Simulation summary

Task: estimate the r2SCAN meta-GGA result for Al2AuNi2 (space group P4/mbm).
Answer: Ni 3d projected DOS at the Fermi level (states/eV per Ni atom) 0.52, Au 5d projected DOS at the Fermi level (states/eV per Au atom) 0.12 and Al 3p projected DOS at the Fermi level (states/eV per Al atom) 0.28